Calculated properties

We ran HSE06 on a Mo atom occupying a Sn lattice site (MoSn) in CdP₂Sn chalcopyrite (substitution level 1/8) and found that its substitution energy E_sub is 1.15 eV. When Ta substituting for Hf in HfZr4N4 (I4/m) (1 in 4) is calculated with r2SCAN, the substitution energy E_sub is 0.77 eV. We ran PBEsol on a La atom occupying an Y lattice site (LaY) in intermetallic YZn₆Ga₂ (P4/mmm, #123) (substitution level 1/4) (remark: doubtful) and found that its substitution energy E_sub is -0.23 eV. When Sb substituting for S (site 1 of 2) in SnS (P4/m) (1 in 16) is calculated with SevenNet-l3i5 (machine-learned potential) (remark: doubtful: it includes the strain energy of another functional's geometry), the substitution energy E_sub is 1.19 eV. We ran PET-OMat-S (machine-learned potential) on a Pb atom occupying a Ti lattice site (PbTi) in tetragonal O₃SrTi (I4/mcm, #140) (substitution level 1/8) and found that its substitution energy E_sub is 7.90 eV. We ran PET-OMat-S (machine-learned potential) on a Lu atom occupying a Sc lattice site (LuSc) (5-fold site) in scandium telluride Sc₅Te₃ (P3̄1m, #162) (substitution level 1/30) and found that its substitution energy E_sub is 0.04 eV. We ran HSE06 on a Cl atom occupying a Te lattice site (ClTe) (site 2 of 2) in scandium telluride ScTe (P6₃/mmc, #194) (substitution level 1/16) and found that its substitution energy E_sub is 0.66 eV. We ran LDA on a C atom occupying a B lattice site (CB) (site 4 of 4) in beta-B₃Si (substitution level 1/24) (remark: doubtful: it includes the strain energy of another functional's geometry) and found that its substitution energy E_sub is 1.81 eV. We ran r2SCAN on an Ag atom occupying an Au lattice site (AgAu) in intermetallic Ca₄AuBi₃ (P4/mmm, #123) (substitution level 1/4) and found that its substitution energy E_sub is 0.99 eV. We ran BEEF-vdW on a Fe substitutional (FeSb) in gray antimony (Sb) (substitution level 1/32) (remark: doubtful: it includes the strain energy of another functional's geometry) and found that its substitution energy E_sub is 2.11 eV. We ran LDA on a Se atom occupying an As lattice site (SeAs) (site 2 of 3) in AlAs₃Ga₃Sb (R3m, #160) (substitution level 1/12) (remark: doubtful) and found that its substitution energy E_sub is 0.15 eV. When a Pb atom occupying a Hf lattice site (PbHf) in CdI2-type HfSe₂ (substitution level 1/9) is calculated with SCAN (remark: doubtful: it includes the strain energy of another functional's geometry), the substitution energy E_sub is 4.78 eV. We ran PBEsol on a Zr atom occupying a Co lattice site (ZrCo) in fct CoPt (substitution level 1/16) and found that its substitution energy E_sub is -2.23 eV. We ran PET-OMAD-S (machine-learned potential) on a Ca atom occupying a Sr lattice site (CaSr) (18-fold site) in intermetallic Sr₃Ag₉In₂ (C2/m, #12) (substitution level 1/6) and found that its substitution energy E_sub is 0.24 eV. We ran PBEsol on a Pb atom occupying an Al lattice site (PbAl) in silver zinc aluminum oxide AgZn₂AlO₄ (I4̄2m, #121) (substitution level 1/4) (remark: doubtful) and found that its substitution energy E_sub is 6.06 eV. When H substituting for O (3-fold site) in a sheet of PdSeO3 (1 in 18) is calculated with PBEsol (remark: doubtful), the substitution energy E_sub is 1.97 eV.